Calculated properties

Task: estimate the BEEF-vdW result for Sn4AgAuNi2 (space group C2/m, No. 12).
Answer: formation energy per atom -0.13 eV per atom

Q: What does vdW-DF-cx give for NiRu2Sc3 (space group P4/mmm, No. 123) (remark: doubtful: it includes the strain energy of another functional's geometry)?
A: The formation energy per atom is -0.57 eV per atom.

Q: What does r2SCAN give for BaCuAgO2 (space group C2/c)?
A: The formation energy per atom is -1.43 eV per atom.

Task: estimate the PBEsol result for PtNa4O4 (space group I4/m, No. 87).
Answer: formation energy per atom -1.18 eV per atom

Task: estimate the PBEsol result for GaAuSr4 (space group P4/mmm, No. 123).
Answer: formation energy per atom -0.38 eV per atom

Q: What does HSE06 give for AlCoIrMg (space group F-43m, No. 216) (remark: doubtful: it includes the strain energy of another functional's geometry)?
A: The formation energy per atom is -0.47 eV per atom.

Q: What does r2SCAN give for Ag2Cu2AlInGa2Se4Te4 (space group C2)?
A: The formation energy per atom is -0.46 eV per atom.

Task: estimate the HSE06 result for Ni5HfSc4 (space group P4/mmm, No. 123) (remark: doubtful: it includes the strain energy of another functional's geometry).
Answer: formation energy per atom -0.48 eV per atom